a-Si3N4 with 4.3 NH2/nm² and 4.3 NH/nm², reaction N-H* + HfCl4 → N-HfCl3* + HCl at a full inhibitor layer of acetic acid (bound by AcOH + NH2* → C2H3O2* + NH3; 4.3 per nm²), less one molecule per cell,, 1.16 nm² cell / r2SCAN+rVV10 (remark: one patch of a glass that a learned potential made; the slab has a lower form) / reacting Hf-N distance at the transition state 2.07 Å / reacting N-H distance at the transition state 1.95 Å / reacting Hf-Cl distance at the transition state 2.93 Å / reacting H-Cl distance at the transition state 1.32 Å
clean W(110), reaction Hf(NMe2)4 → Hf(NMe2)3* + NMe2* (Hf(NMe2)4 = tetrakis(dimethylamido)hafnium) at a full inhibitor layer of diethyl sulfide (bound by Et2S → C2H5S* + C2H5*; 2.7 per nm²), 1.48 nm² cell / r2SCAN+rVV10 (remark: the inhibitors move aside, over an unknown barrier) / reacting Hf-N distance at the transition state 2.83 Å / reacting N-W distance at the transition state 2.22 Å
clean Ru(0001), reaction HfCp(NMe2)3 → Hf(C5H5)(NMe2)2* + NMe2* (HfCp(NMe2)3 = (cyclopentadienyl)tris(dimethylamido)hafnium) at a full inhibitor layer of trimethylamine (bound by NMe3 → C3H8N* + ½ H2; 3.2 per nm²), less one molecule per cell,, 1.57 nm² cell / r2SCAN+rVV10 (remark: an unconfirmed saddle; the inhibitors move aside, over an unknown barrier) / reacting Hf-N distance at the transition state 2.77 Å / reacting N-Ru distance at the transition state 2.21 Å
amorphous InGaZnO4 with 6.9 OH/nm², reaction [C6H6N]* + HfCl4 → Cl* + [C6H6N]HfCl3 at a full inhibitor layer of aniline (bound by aniline + OH* → C6H6N* + H2O; 4.3 per nm²), 1.16 nm² cell / r2SCAN+rVV10 (remark: one patch of a glass that a learned potential made; the slab has a lower form) / reacting Hf-N distance at the transition state 2.97 Å / reacting Cl-Ga distance at the transition state 3.61 Å / reacting Hf-Cl distance at the transition state 2.38 Å / reacting N-Ga distance at the transition state 1.94 Å
bare Pt(111), reaction Hf(NMe2)4 → Hf(NMe2)3* + NMe2* (Hf(NMe2)4 = tetrakis(dimethylamido)hafnium) at a full inhibitor layer of butanethiol (bound by BuSH → C4H9S* + ½ H2; 5.4 per nm²), less one molecule per cell,, 1.67 nm² cell / r2SCAN+rVV10 (remark: a surface atom is drawn up, over an unknown barrier; an unconfirmed saddle; the inhibitors move aside, over an unknown barrier) / reacting Hf-N distance at the transition state 2.85 Å / reacting Hf-Pt distance at the transition state 2.83 Å / reacting N-Pt distance at the transition state 2.68 Å
clean Co(0001), reaction Hf(NMe2)4 → Hf(NMe2)3* + NMe2* (Hf(NMe2)4 = tetrakis(dimethylamido)hafnium) at a full inhibitor layer of ethanol (bound by EtOH → C2H5O* + ½ H2; 5.4 per nm²), less one molecule per cell,, 1.47 nm² cell / r2SCAN+rVV10 (remark: an unconfirmed saddle; the reference layer relaxed to a lower form) / reacting Hf-N distance at the transition state 2.86 Å / reacting N-Co distance at the transition state 2.05 Å
clean Cu(111), reaction Hf(NMe2)4 → Hf(NMe2)3* + NMe2* (Hf(NMe2)4 = tetrakis(dimethylamido)hafnium) at a full inhibitor layer of (dimethylamino)dimethyl(octyl)silane (bound by SiMe2(nOct)(NMe2) → SiC12H28N* + ½ H2; 1.3 per nm²), 1.48 nm² cell / r2SCAN+rVV10 (remark: an unconfirmed saddle; the inhibitors move aside, over an unknown barrier) / reacting Hf-N distance at the transition state 2.95 Å / reacting Hf-Cu distance at the transition state 2.87 Å / reacting N-Cu distance at the transition state 2.09 Å